DFT results

When the metal atom (of those within 4 Å) whose 1s level changes most at interstitial H (charge +1) in amorphous In-Ga mixed oxide with a molar In-to-Ga ratio of 2:1 is calculated with r2SCAN ΔSCF (remark: not checked against measurements; a learned potential made the glass; some sites include a lasting rearrangement of the glass), the site-to-site variation (1σ) in the Ga 2p core-level shift across the 14 sites where the atom in question is Ga is 0.16 eV and the site-to-site variation (1σ) in the In 3d core-level shift across the 19 sites where the atom in question is In is 0.24 eV.